Calculated properties

Task: estimate the HSE06 hybrid DFT result for an O vacancy (V_O) in orthorhombic perovskite ZrSrO3 in No. 62 (Wyckoff position 4c at (0.48, 0.25, 0.57)) (remark: further charges may be stable).
Answer: transition level above valence band (+2/+1) 3.60 eV, transition level below conduction band (+2/+1) 1.71 eV, transition level above valence band (+1/0) 4.50 eV and transition level below conduction band (+1/0) 0.81 eV

Q: What does r2SCAN meta-GGA give for the (10-1) surface of Mg2B2O5 in No. 2 (O termination above Mg, from the bulk band edges)?
A: The ionization energy is 6.6 eV.